BeLaN3Pu (P-1, #2) | r2SCAN shifted to the HSE06 gap | principal refractive index at 589 nm (34° from a): 2.88 | refractive index at 589 nm for light polarized at 28° to b: 3.49 | n (λ = 589 nm, E at 43° to c): 3.57
SrPd6Pt6 (Immm) | r2SCAN | ε″ (interband, 3 eV): 12 | ε″ (interband, 5 eV): 5.8